1. Hf3O in R-3c, (10-10) surface: PBEsol specific surface energy 2.18 J/m2
2. YWC₂ in Pnma, no. 62, (101) slab: r²SCAN specific surface energy 1.90 J/m2
3. ZrPdSb in Pnma, (101) surface: PBEsol specific surface energy 1.36 J/m2
4. CaBi₃O₆ in R3̄, no. 148, (112̄0) slab: r²SCAN specific surface energy 0.23 J/m2
5. MnSiO₃ in C2/c, no. 15, (111̄) slab: r2SCAN+U specific surface energy 1.14 J/m2
6. Ra2Ge in Pnma, (001) surface: r²SCAN specific surface energy 0.39 J/m2
7. Sc2InSn3 in I41/amd, (114) surface: r²SCAN specific surface energy 0.89 J/m2
8. NaTaN₂ in Fd3̄m, no. 227, (100) slab: r2SCAN+rVV10 specific surface energy 1.14 J/m2
9. InSbTe3 in R3m, (11-20) surface: r²SCAN specific surface energy 0.28 J/m2
10. MgZn₃O₄ in Cm, no. 8, (313̄) slab: r²SCAN specific surface energy 1.26 J/m2
11. YBiTe in P4/nmm, (101) surface: r2SCAN+rVV10 specific surface energy 0.69 J/m2
12. LN-type ZnTiO₃, (112̄6) slab: r²SCAN specific surface energy 1.30 J/m2